Simulation summary

According to r²SCAN with HSE06 band edges, Mo on La's site in La2MoO6 in I41/acd (in the growth that favours it most) has a formation energy at the VBM for charge state +3 of -5.83 eV, a formation energy at the VBM for charge state +2 of -3.38 eV, a formation energy at the VBM for charge state +1 of -0.88 eV and a formation energy at the VBM for charge state 0 of 2.48 eV.
At the r²SCAN with HSE06 band edges level, As on S's site in Bi3In4S10 in P-1 (site 2i at 0.37 0.52 0.9, in the growth that favours it most) shows a formation energy at the VBM for charge state +3 of -0.87 eV, a formation energy at the VBM for charge state +2 of 0.25 eV, a formation energy at the VBM for charge state +1 of 0.56 eV and a formation energy at the VBM for charge state -1 of 1.17 eV.
According to r²SCAN+rVV10 with HSE06 band edges, a missing magnesium atom in orthorhombic MgSnAsP in I2$_{1}$2$_{1}$2$_{1}$ (in the growth that favours it most) has a formation energy at the VBM for charge state +3 of 2.00 eV, a formation energy at the VBM for charge state +2 of 1.39 eV, a formation energy at the VBM for charge state +1 of 1.80 eV, a formation energy at the VBM for charge state 0 of 2.45 eV, a formation energy at the VBM for charge state -1 of 3.51 eV and a formation energy at the VBM for charge state -2 of 4.10 eV.
According to r²SCAN with HSE06 band edges, aluminum substituting for germanium in trigonal Ge$_{3}$N$_{4}$ (germanium(IV) nitride) in P31c (site 6c at 0.09 0.83 0.3, in equilibrium with the phases into which the crystal would decompose) (remark: further charges may be stable) has a formation energy at the VBM for charge state 0 of 1.53 eV and a formation energy at the VBM for charge state -1 of 2.45 eV.
According to r²SCAN with HSE06 band edges, F on O's site in cubic Sc2O3 in Ia-3 (in the growth that favours it most) has a formation energy at the VBM for charge state +1 of -4.42 eV and a formation energy at the VBM for charge state -1 of 6.17 eV.
At the r²SCAN with HSE06 band edges level, Li on Zn's site in CaZn2As2 in P-3m1 (in the growth that favours it most) shows a formation energy at the VBM for charge state 0 of -0.06 eV and a formation energy at the VBM for charge state -1 of -0.04 eV.
At the r²SCAN with HSE06 band edges level, Se on Al's site in Al2GeSe in I-42d (in the growth that favours it most) (remark: further charges may be stable) shows a formation energy at the VBM for charge state 0 of 3.06 eV and a formation energy at the VBM for charge state -1 of 3.91 eV.
According to r²SCAN+rVV10 with HSE06 band edges, oxygen substituting for selenium in trigonal AgInP$_{2}$Se$_{6}$ in P-31c (in the growth that favours it most) has a formation energy at the VBM for charge state +1 of 0.66 eV, a formation energy at the VBM for charge state 0 of 0.73 eV, a formation energy at the VBM for charge state -1 of 2.52 eV and a formation energy at the VBM for charge state -2 of 4.29 eV.
At the r²SCAN with HSE06 band edges level, Al on Zn's site in ZnAl2GeN4 in I-42m (in equilibrium with the phases into which the crystal would decompose) shows a formation energy at the VBM for charge state +1 of -2.06 eV and a formation energy at the VBM for charge state 0 of 2.12 eV.
According to r²SCAN with HSE06 band edges, a missing arsenic atom in cubic Na$_{3}$AsS$_{3}$ (trisodium trithioarsenite) in P2$_{1}$3 (in the growth that favours it most) (remark: further charges may be stable) has a formation energy at the VBM for charge state +1 of -0.33 eV, a formation energy at the VBM for charge state 0 of 1.54 eV, a formation energy at the VBM for charge state -1 of 2.95 eV, a formation energy at the VBM for charge state -2 of 4.64 eV and a formation energy at the VBM for charge state -3 of 7.18 eV.
At the r²SCAN with HSE06 band edges level, interstitial S in chalcopyrite CuInS2 in I-42d (in the growth that favours it most) shows a formation energy at the VBM for charge state +2 of 1.45 eV, a formation energy at the VBM for charge state +1 of 1.55 eV, a formation energy at the VBM for charge state 0 of 1.88 eV and a formation energy at the VBM for charge state -1 of 3.83 eV.
At the r²SCAN with HSE06 band edges level, a missing fluorine atom in orthorhombic barium calcium fluoride Ba$_{2}$CaF$_{6}$ in Immm (site 4h at 0 0.28 0.5, in the growth that favours it most) (remark: further charges may be stable) shows a formation energy at the VBM for charge state +1 of -6.92 eV, a formation energy at the VBM for charge state 0 of 0.44 eV and a formation energy at the VBM for charge state -1 of 8.72 eV.
At the r²SCAN+rVV10 with HSE06 band edges level, a zinc antisite on the tellurium site in cubic magnesium zinc telluride Mg$_{3}$ZnTe$_{4}$ in P-43m (in the growth that favours it most) (remark: further charges may be stable) shows a formation energy at the VBM for charge state +2 of 0.55 eV, a formation energy at the VBM for charge state +1 of 1.83 eV, a formation energy at the VBM for charge state 0 of 3.23 eV, a formation energy at the VBM for charge state -1 of 5.50 eV, a formation energy at the VBM for charge state -2 of 8.45 eV and a formation energy at the VBM for charge state -3 of 12.13 eV.
According to r²SCAN+rVV10 with HSE06 band edges, Cr on Cd's site in Cd4TeSe3 in Pmm2 (site 2h at 0.5 0.26 0.54, in the growth that favours it most) has a formation energy at the VBM for charge state +2 of 0.71 eV, a formation energy at the VBM for charge state +1 of 0.48 eV, a formation energy at the VBM for charge state 0 of 0.90 eV and a formation energy at the VBM for charge state -1 of 2.44 eV.
At the r²SCAN+rVV10 with HSE06 band edges level, Ta vacancy in TaTe4I in P-1 (in equilibrium with the phases into which the crystal would decompose) (remark: further charges may be stable) shows a formation energy at the VBM for charge state +3 of 1.48 eV, a formation energy at the VBM for charge state +1 of 1.78 eV, a formation energy at the VBM for charge state 0 of 2.17 eV and a formation energy at the VBM for charge state -1 of 2.26 eV.
According to r²SCAN with HSE06 band edges, O vacancy in BaSr4Ti5O15 in P4/mmm (site 2h at 0.5 0.5 0.2, in the growth that favours it most) (remark: further charges may be stable; The perfect crystal gains by a distortion that a defect or a carrier set off in another calculation, so it is probably unstable at 0 K, and these numbers are for the undistorted form) has a formation energy at the VBM for charge state +2 of -6.59 eV, a formation energy at the VBM for charge state +1 of -3.31 eV and a formation energy at the VBM for charge state 0 of -0.02 eV.